Simulation summary

[RPBE + transition-state theory with r2SCAN vibrations] vacancy left by removing one Ca atom from the Ca-terminated (010) surface of CrB-type CaSi, unreconstructed, termination with the lowest surface energy (remark: the same calculation in r2SCAN missed its lab check on pure metals' adatoms; uses lower magnetic states in which it wasn't relaxed): log₁₀(D⊥ / cm² s⁻¹) of the defect at 300 °C, perpendicular to [001] = -14.8, log10 surface mass diffusivity δD [cm³/s], stoichiometric crystal, across [001], 100 °C = -39.2, log10 surface mass diffusivity δD [cm³/s], stoichiometric crystal, across [001], 300 °C = -28.7, log10 surface mass diffusivity δD [cm³/s], stoichiometric crystal, across [001], 400 °C = -25.8
[PBEsol + transition-state theory with r2SCAN vibrations] TiSi2 (space group Cmcm, #63), native Si interstitial (Si_{i}) (remark: the same calculation in r2SCAN missed its lab check on diffusion in compounds): lg D of the migrating defect in the [100] direction (a axis), D in cm² s⁻¹, 300 °C = -9.4
[r2SCAN + transition-state theory with r2SCAN vibrations] adsorbed Zr atom on Si-terminated ZrSi(010) (CrB type), unreconstructed, termination with the lowest surface energy (remark: this method missed its lab check on pure metals' adatoms; uses lower magnetic states in which it wasn't relaxed): log₁₀(D⊥ / cm² s⁻¹) of the defect at 300 °C, perpendicular to [001] = -5.2, log10 surface mass diffusivity δD [cm³/s], stoichiometric crystal, across [001], 100 °C = -47.4, log10 surface mass diffusivity δD [cm³/s], stoichiometric crystal, across [001], 300 °C = -34.2, log10 surface mass diffusivity δD [cm³/s], stoichiometric crystal, across [001], 400 °C = -30.5
[RPBE + transition-state theory with r2SCAN vibrations] Rh (space group Fm-3m, #225), single vacancy (Vac_{Rh}) (remark: the same calculation in r2SCAN missed its lab check on diffusion in compounds, but not in pure metals): log10 of the defect diffusion coefficient in cm²/s at 300 °C = -16.1
[PBEsol + transition-state theory with r2SCAN vibrations] the Si vacancy on Mo/Si-terminated A15 Mo3Si(100), ideal cut, lowest-energy termination (remark: the same calculation in r2SCAN missed its lab check on pure metals' adatoms; a lower path may exist): decimal logarithm of the defect diffusivity D_def in cm²/s at 300 °C for the slower of two mutually perpendicular directions in the surface plane = -36.6, log₁₀ of the surface diffusion parameter δD_s (cm³/s) for mass transport on a stoichiometric crystal at 100 °C, along the lower-diffusivity of two orthogonal in-plane axes = -102.8, log₁₀ of the surface diffusion parameter δD_s (cm³/s) for mass transport on a stoichiometric crystal at 300 °C, along the lower-diffusivity of two orthogonal in-plane axes = -69.3, log₁₀ of the surface diffusion parameter δD_s (cm³/s) for mass transport on a stoichiometric crystal at 400 °C, along the lower-diffusivity of two orthogonal in-plane axes = -60.0
[PBEsol + transition-state theory with r2SCAN vibrations] Rh adatom on the Al/Rh-terminated (211) surface of CsCl-type RhAl, bulk-terminated surface (remark: the same calculation in r2SCAN missed its lab check on pure metals' adatoms; a lower path may exist; this ideal face wouldn't be stable in equilibrium): log₁₀(D⊥ / cm² s⁻¹) of the defect at 300 °C, perpendicular to [01-1] = -20.0, log10 surface mass diffusivity δD [cm³/s], stoichiometric crystal, across [01-1], 100 °C = -54.3, log10 surface mass diffusivity δD [cm³/s], stoichiometric crystal, across [01-1], 300 °C = -38.0, log10 surface mass diffusivity δD [cm³/s], stoichiometric crystal, across [01-1], 400 °C = -33.5
[PBEsol + transition-state theory with r2SCAN vibrations] TiSi (space group Pnma), Ti-Si divacancy (remark: the same calculation in r2SCAN missed its lab check on diffusion in compounds): log10(D_defect,b / cm² s⁻¹) at 300 °C = -12.5
[PBEsol + transition-state theory with r2SCAN vibrations] Co vacancy on Si-terminated fluorite CoSi2(311), unreconstructed, termination with the lowest surface energy (remark: the same calculation in r2SCAN missed its lab check on pure metals' adatoms; the vibrations may not be converged with the k-points; a lower path may exist; a lower form of the defect may exist; may depend on the cell's size; this ideal face wouldn't be stable in equilibrium): lg D_defect (D in cm²/s, 300 °C, along [0-11]) = -12.2
[r2SCAN + transition-state theory with r2SCAN vibrations] Al3Ru2 (space group I4/mmm, #139), V_Ru-V_Al divacancy (remark: this method missed its lab check on diffusion in compounds; uses lower magnetic states in which it wasn't relaxed): log10 D_defect (cm²/s) at 300 °C, in-plane (⊥ c) = -17.9
[RPBE + transition-state theory with r2SCAN vibrations] ZrSi2 (space group Cmcm), interstitial Si (remark: the same calculation in r2SCAN missed its lab check on diffusion in compounds): log10(D_defect,b / cm² s⁻¹) at 300 °C = -10.8
[PBEsol + transition-state theory with r2SCAN vibrations] ScAl3 (space group Pm-3m, #221), Al_Sc-V_Sc pair (remark: the same calculation in r2SCAN missed its lab check on diffusion in compounds): log10 of the defect diffusion coefficient in cm²/s at 300 °C = -29.1
[PBEsol + transition-state theory with r2SCAN vibrations] the Lu vacancy on Al/Lu-terminated L12 Al3Lu(100), ideal cut, lowest-energy termination (remark: the same calculation in r2SCAN missed its lab check on pure metals' adatoms; an unusually large prefactor, for which the harmonic approximation is untested): log10 of the defect diffusivity in cm²/s at 300 °C = -19.6, lg(δD) for surface mass transport, δD in cm³/s, T = 100 °C, stoichiometric crystal = -45.9, lg(δD) for surface mass transport, δD in cm³/s, T = 300 °C, stoichiometric crystal = -32.3, lg(δD) for surface mass transport, δD in cm³/s, T = 400 °C, stoichiometric crystal = -28.5
[PBEsol + transition-state theory with r2SCAN vibrations] single Ir vacancy at the mixed Ir/Si-terminated IrSi(010) surface (MnP type), bulk-terminated surface (remark: the same calculation in r2SCAN missed its lab check on pure metals' adatoms; the perfect crystal would probably distort at 0 K; a lower path may exist; this ideal face wouldn't be stable in equilibrium; the crystal distorts easily, so it may depend on the cell): log₁₀(D⊥ / cm² s⁻¹) of the defect at 300 °C, perpendicular to [100] = -24.7
[RPBE + transition-state theory with r2SCAN vibrations] Ru2Si (space group Pnma, #62), V_Ru-V_Si divacancy (remark: the same calculation in r2SCAN missed its lab check on diffusion in compounds; its lowest form is 2 × Ru vacancy plus Ru on Si's site; a lower path may exist): log10(D_defect,b / cm² s⁻¹) at 300 °C = -17.2
[r2SCAN + transition-state theory with r2SCAN vibrations] Pd2Al3 (space group P-3m1), interstitial Al (remark: this method missed its lab check on diffusion in compounds): log10(D_defect,c / cm² s⁻¹) at 300 °C = -7.2
[PBEsol + transition-state theory with r2SCAN vibrations] Al(210) surface vacancy (fcc), bulk-terminated surface (remark: the same calculation in r2SCAN missed its lab check on pure metals' adatoms; this ideal face wouldn't be stable in equilibrium): log₁₀(D⊥ / cm² s⁻¹) of the defect at 300 °C, perpendicular to [001] = -7.7